Formula  Case  Theory  Remark  Result
hydrogen-terminated silicon (100)-(2×1) with one hydrogen atom at each end of every dimer  band of the Mo-O stretch of O bonded to Mo (one mode per cell) at the reacting site after the step Si-H* + MoOCl4 → Si-MoOCl3* + HCl, cell area 1.2 nm²  r²SCAN+rVV10  the product may have lower forms  average length of the stretching bonds 1.666 Å; Cartesian spring constant between the bonded atoms along the internuclear axis 51.8 eV/Å²
β-Si3N4(0001) with 6.0 NH2/nm² and 6.0 NH/nm²  band of the N-H stretch of NH bonded to two Si (one mode per cell) at the reacting site after the step N-H* + B2H6 → N-B2H5* + H2, cell area 1.5 nm²  rev-vdW-DF2  the product may have lower forms  average length of the stretching bonds 1.023 Å
α-cristobalite SiO2(101) with 4.9 single silanols per nm²  band of the Si-O stretch of OH bonded to Si (mixed with the motion of the slab's own bonds; one mode per cell) at the reacting site before the step O-MoCl4* + H2S → O-MoCl3(SH)* + HCl (earlier: MoCl5 binds at O-H and loses Cl as HCl), 1.6 nm² cell  rev-vdW-DF2  -  average length of the stretching bonds 1.642 Å